SevenNet-l3i5 (machine-learned potential) gives the (100) surface of TiIrCoGe (space group I-4m2) (5.8 Å film) a surface energy per unit area of 1.6 J/m².
r2SCAN gives the (100) surface of AgSbS2 (space group Pnma) (9.3 Å film) a surface energy per unit area of 0.4 J/m².
r2SCAN predicts that an Ag₂PdO₂(110) slab (space group C2/m, no. 12) (8.5 Å film) has a surface energy per unit area of 1.4 J/m².
LDA+U predicts that a LaCoN₃(100) slab (space group P1̄, no. 2) (12.1 Å film) (remark: doubtful: it includes the strain energy of another functional's geometry) has a surface energy per unit area of 0.8 J/m².
r2SCAN+SOC predicts that a Rh₂ZnIn₂(100) slab (space group P4/mbm, no. 127) (13.0 Å film) (remark: doubtful: it includes the strain energy of another functional's geometry) has a surface energy per unit area of 1.8 J/m².
r2SCAN gives a Sr₂RuH₆(110) slab (space group Fm3̄m, no. 225) (5.3 Å film) a surface energy per unit area of 0.7 J/m².
SevenNet-l3i5 (machine-learned potential) predicts that an anti-CdCl2-type cesium oxide(112̄0) slab (8.3 Å film) has a surface energy per unit area of 0.2 J/m².
r2SCAN gives a ScAgTe₂(100) slab (space group P4̄2₁m, no. 113) (13.4 Å film) a surface energy per unit area of 0.4 J/m².
PET-OMAD-S (machine-learned potential) gives a SrCa₂MgAu₄(101̄0) slab (space group R3̄m, no. 166) (7.2 Å film) a surface energy per unit area of 0.7 J/m².
rev-vdW-DF2 gives a V₂TaNb₂C₅(110) slab (space group C2/m, no. 12) (11.6 Å film) (remark: doubtful: it includes the strain energy of another functional's geometry) a surface energy per unit area of 3.4 J/m².
HSE06 gives a Ti₂PtSi₂(100) slab (space group P4/mbm, no. 127) (12.4 Å film) (remark: doubtful: it includes the strain energy of another functional's geometry) a surface energy per unit area of 2.2 J/m².
PET-OMat-S (machine-learned potential) predicts that the (110) surface of HfAuIn (space group I4/mmm) (4.8 Å film) has a surface energy per unit area of 1.0 J/m².
PET-OMAD-S (machine-learned potential) gives a LaIr₂Ga₂(100) slab (space group P4/nmm, no. 129) (4.3 Å film) a surface energy per unit area of 1.3 J/m².
r2SCAN gives a MnCoGe(001) slab (space group Pnma, no. 62) (14.0 Å film) a surface energy per unit area of 2.1 J/m².
vdW-DF-cx predicts that a Ga₂AlN₂As(100) slab (space group Imm2, no. 44) (6.8 Å film) (remark: doubtful: it includes the strain energy of another functional's geometry) has a surface energy per unit area of 1.1 J/m².
r2SCAN gives a LaC₈(101̄1) slab (space group P6/mmm, no. 191) (6.3 Å film) a surface energy per unit area of 1.4 J/m².
PBEsol predicts that a ScIrO₄(001) slab (space group P2₁/c, no. 14) (3.5 Å film) has a surface energy per unit area of 1.1 J/m².
r2SCAN gives a Sc₄Ge₂O(100) slab (space group I4/mmm, no. 139) (4.1 Å film) a surface energy per unit area of 1.3 J/m².
PBEsol gives a Sc₂SbTe(112̄0) slab (space group R3̄m, no. 166) (8.2 Å film) a surface energy per unit area of 1.0 J/m².
HSE06 predicts that a Cu₃In(0001) slab (space group P6₃/mmc, no. 194) (6.4 Å film) (remark: doubtful: it includes the strain energy of another functional's geometry) has a surface energy per unit area of 1.0 J/m².
PET-OMat-S (machine-learned potential) predicts that the (100) facet of SrS₃ (strontium trisulfide) (space group Aea2, no. 41) (6.7 Å film) has a surface energy per unit area of 0.2 J/m².
r2SCAN predicts that the (100) surface of Ba2Sr2P2O (space group I4/mmm) (4.8 Å film) has a surface energy per unit area of 0.6 J/m².
r2SCAN predicts that the (110) surface of Zr2Co2Sn (space group Cmmm) (7.4 Å film) has a surface energy per unit area of 1.9 J/m².
r2SCAN gives a V₂RhC(112̄0) slab (space group P6₃/mmc, no. 194) (7.1 Å film) a surface energy per unit area of 3.0 J/m².
N12 predicts that the (001) facet of SrGeF₆ (strontium hexafluorogermanate) (space group Fm3̄m, no. 225) (12.6 Å film) (remark: doubtful: it includes the strain energy of another functional's geometry) has a surface energy per unit area of 0.3 J/m².
r2SCAN predicts that a Ti₆C₃N₂(110) slab (space group C2/m, no. 12) (4.3 Å film) has a surface energy per unit area of 3.0 J/m².
PBEsol gives a La₅NS₄(110) slab (space group I4/mmm, no. 139) (5.7 Å film) a surface energy per unit area of 0.6 J/m².
MACE-MPA-0 (machine-learned potential) gives a Ti₈N₃O₂(110) slab (space group C2/m, no. 12) (5.0 Å film) a surface energy per unit area of 1.9 J/m².
MACE-MPA-0 (machine-learned potential) predicts that a Sr₂GdO₄(010) slab (space group Pbam, no. 55) (5.0 Å film) has a surface energy per unit area of 0.8 J/m².
rSCAN predicts that the (112̄0) facet of Ca₂NBr (calcium nitride bromide) (space group R3̄m, no. 166) (3.7 Å film) (remark: doubtful: it includes the strain energy of another functional's geometry) has a surface energy per unit area of 0.7 J/m².
PET-OMAD-S (machine-learned potential) predicts that a Ta₃W₂C₅(010) slab (space group Immm, no. 71) (8.8 Å film) has a surface energy per unit area of 1.4 J/m².
PET-MAD-S 1.6+D3(BJ) (machine-learned potential) gives the (100) surface of Ga2Al5N7 (space group C2/m) (9.1 Å film) (remark: doubtful: the cells may differ in a second way, such as a distortion that only some of them made, so their differences needn't come from the stated change) a surface energy per unit area of 2.1 J/m².